{"compound": "o-HfO2", "space_group": "Pca21, No. 29", "system": "Hf vacancy, charge -1, spin 1/2, about C1 symmetry, nucleus: Hf with 7 O at 2.02 to 2.40 Å, 2.4 Å from the atom with the most spin", "method": "r²SCAN on HSE06 geometries", "remark": "the state is in doubt; the electron may be partly the host's own; the isotropic part lacks core polarization", "isotropic component of the ¹⁷⁷Hf hyperfine tensor [MHz]": -5.54, "dipolar ¹⁷⁷Hf hyperfine coupling constant T (A∥ = a_iso + 2T) [MHz]": 1.19}
{"compound": "α-cristobalite SiO2(101) with 4.9 single silanols per nm²", "system": "N atom (in C2H7NSi; bonded to 2 C and Si; accepting an H bond from O) of the adsorbed product of the step O-SiH(NMe2)2* + H → O-SiH(NMe2)* + HNMe2 (earlier: SiH(NMe2)3 binds at O-H and loses NMe2 as HNMe2), coverage 0.61 per nm²", "method": "r²SCAN on r²SCAN+rVV10 geometries", "remark": "the product may have lower forms", "ground-state Bader charge of N [e]": -1.53, "N Bader charge (core-hole state, incl. hole charge) [e]": -1.33, "increase in the adsorbate's Bader electron population with the core hole (an overestimate of the charge transfer)": 0.15}
{"compound": "a-InGaZnO4 model prepared by cooling at 3 K/ps", "system": "In atom (bonded to 5 O at 2.08 to 2.39 Å), defect-free, quenched sample 3", "method": "LAK on r²SCAN geometries", "remark": "such values missed their lab check, which had only other elements; a learned potential made the glass", "QCC C_Q for In-115 [MHz]": 175}
{"compound": "reaction Al(hfac)(CH3)2* → Al(CH3)2* + hfac* on Ru(0001)", "system": "hfac: hexafluoroacetylacetonate", "method": "rev-vdW-DF2", "remark": "this method puts whole depositions too far uphill", "energy change of the surface reaction, each species adsorbed on its own [eV]": 0.74}
{"compound": "splitting of surface-bound Si2H6 into 2 surface-bound SiH3 fragments on molybdenum(110) with a pre-existing chlorine coverage of 5.3 atoms per nm²", "system": "1.12 nm² cell", "method": "r²SCAN+rVV10//rev-vdW-DF2", "remark": "the same calculation in rev-vdW-DF2 missed its lab check on clean surfaces' barriers; the layer rearranges into a higher form than its reference, and a lower one may exist", "reverse activation energy relative to the separately adsorbed products [eV]": 1.29, "transition-state level on the energy profile, with the gas-phase reactant as zero [eV]": -2.54}
{"compound": "Si", "system": "In-vacancy complex, in its lowest form at each charge", "method": "DD-r²SCAN", "lowest principal value of the force dipole tensor at defect charge q = +1, Fermi level at the top of the valence band (positive when it dilates the crystal) [eV]": -15.0, "elastic dipole tensor, middle principal component, q = +1, EF at VBM, positive if the defect expands the lattice [eV]": -3.0, "maximum eigenvalue of the elastic dipole tensor Pij for q = +1 and EF = E_VBM (positive = expansive) [eV]": -3.0}